rhombohedral CuInCl4 [R-3m, rhombohedral] by MACE-MPA-0 (machine-learned potential) => V/N 25.1 Å^3/atom